We ran MS2 on B1-MoN (Fm-3m) (remark: doubtful: it includes the strain energy of another functional's geometry) and found that its relative energy vs. the P63mc polymorph is 421.9 meV atom⁻¹.

We ran DFT (PBEsol) on zinc-blende ZnS and found that its relative energy vs. the P63mc polymorph is -0.60 meV atom⁻¹.

We ran PET-MAD-S 1.6 (machine-learned potential) on SiC (P6₃/mmc) and found that its relative energy vs. the P63mc polymorph is 886.6 meV atom⁻¹.

When WN (F-43m) is calculated with PET-OMat-S (machine-learned potential), the relative energy vs. the P63mc polymorph is 370.0 meV atom⁻¹.